Computed values

| formula | system | theory | remark | NQCC C_Q for ¹⁷O [MHz] | EFG tensor asymmetry |
|---|---|---|---|---|---|
| amorphous InGaZnO4 of low density (4.75 g/cm³) | O atom (bonded to 1 In, 2 Ga and 1 Zn; to 1 In and 2 Ga without the defect; 2.83 Å from the defect) at interstitial H (charge -1; as H on metal; nearest metals Ga at 1.6 Å, In at 2.9 Å, Zn at 2.9 Å, In at 3.1 Å and Zn at 3.1 Å) | r2SCAN | such values missed their lab check; a learned potential made the glass; the structure isn't a minimum in HSE06; usually not the lowest form at this charge; includes a lasting rearrangement of the glass | 3.49 | 0.58 |